DFT results

## ordered Mg1.5Zn0.5Au (#123)
r²SCAN results
density of states N(E) averaged over approximately E_F ± 0.4 eV: 0.271 states/eV per atom

## L12 TiAl3 (Pm-3m), Au substituting for Al, 1 in 24
MS-PBEl results
density of states N(E) averaged over approximately E_F ± 0.4 eV: 0.490 states/eV per atom